Calculated properties

GGA-PBEsol gives an ultrathin sheet of SbBO3 an ionisation energy of 5.85 eV.